Calculated properties

## Ga6AlInAs6Sb2 (space group Pm)
vdW-DF3-opt2 results
remark: doubtful: it includes the strain energy of another functional's geometry
energy relative to the composition-weighted average of Ga$_3$AlAs$_3$Sb and Ga$_3$InAs$_3$Sb in their R3m forms: -0.942 meV/atom